Computed values

The reaction [C4H9S]* + Ru(tmm)(CO)3 → [C4H9S]Ru(tmm)(CO)2* + CO (Ru(tmm)(CO)3 = tricarbonyl(trimethylenemethane)ruthenium) at a full inhibitor layer of butanethiol (bound by BuSH → C4H9S* + ½ H2; 5.4 per nm²), less one molecule per cell, on Pt (111), bare (1.67 nm² supercell) was studied in r2SCAN+rVV10 (remark: not checked against measurements; from a constrained structure, not a true saddle; the true top may be higher), where its TS energy relative to separated reactants equals 2.11 eV and its activation energy from the adsorbed state equals 2.68 eV.